crystal & symmetry & case & theory & lattice parameter along the a axis [Å] & lattice parameter c [Å] & average of the 2 shortest interatomic distances from the doping site [Å] & relative variation of the volume per atom [%] \\
\hline
AlInO2 & #194 & Cd replacing In, 1/8 substitution & GGA-PBEsol & 2.898 & 12.89 & 2.316 & 0.107 \\